Calculated properties

Mg2In6Sn (space group P-1) by DFT-r2SCAN → interband ε2 (0.5 eV) 184, interband ε2 (0.75 eV) 113, interband ε2 (1 eV) 78, interband ε2 (1.25 eV) 56, interband ε2 (1.5 eV) 43, interband ε2 (2 eV) 20
Ag2Au7Ge2 (space group Immm) by DFT-r2SCAN → interband ε2 (3 eV) 7.3, interband ε2 (5 eV) 5.5
Pd14GaSn (space group P4/mmm) by DFT-r2SCAN → interband ε2 (3 eV) 11, interband ε2 (5 eV) 5.4
Y2RuAg (space group P4/mmm) by DFT-r2SCAN → interband ε2 (3 eV) 9.2, interband ε2 (5 eV) 7.7
LaZrSn (space group I4/mmm) by DFT-r2SCAN → interband ε2 (0.5 eV) 23, interband ε2 (0.75 eV) 22, interband ε2 (1 eV) 20, interband ε2 (1.25 eV) 22, interband ε2 (1.5 eV) 19, interband ε2 (2 eV) 15
Mg2Ga2Al3 (space group C2/m) by DFT-r2SCAN → interband ε2 (0.5 eV) 44, interband ε2 (0.75 eV) 45, interband ε2 (1 eV) 45, interband ε2 (1.25 eV) 70, interband ε2 (1.5 eV) 67, interband ε2 (2 eV) 45
SrRh2GeAs (space group I4mm) by DFT-r2SCAN → interband ε2 (0.5 eV) 30, interband ε2 (0.75 eV) 25, interband ε2 (1 eV) 24, interband ε2 (1.25 eV) 17, interband ε2 (1.5 eV) 14, interband ε2 (2 eV) 19
ScZr2Al6 (space group P6/mmm) by DFT-r2SCAN → interband ε2 (3 eV) 21, interband ε2 (5 eV) 9.9
CdBiSb (space group C2) by r2SCAN+rVV10 → interband ε2 (3 eV) 17, interband ε2 (5 eV) 3.8
YCu3Ni4O12 (space group Im-3) by r2SCAN+U → interband ε2 (0.5 eV) 29, interband ε2 (0.75 eV) 14, interband ε2 (1 eV) 14, interband ε2 (1.25 eV) 11, interband ε2 (1.5 eV) 9.1, interband ε2 (2 eV) 7.3
Ir3Ga2B (space group Pmm2) by DFT-r2SCAN → interband ε2 (0.5 eV) 35, interband ε2 (0.75 eV) 24, interband ε2 (1 eV) 25, interband ε2 (1.25 eV) 18, interband ε2 (1.5 eV) 16, interband ε2 (2 eV) 15
Hf2Ga3Al (space group Cmmm) by DFT-r2SCAN → interband ε2 (3 eV) 21, interband ε2 (5 eV) 11